Calculated properties

- Lu4ScGaAl2O12 (R3, no. 146): PBE (remark: doubtful: it includes the strain energy of another functional's geometry) ΔE_mix vs. R3 Lu2GaAlO6 and R3 Lu2ScAlO6 1.655 meV/atom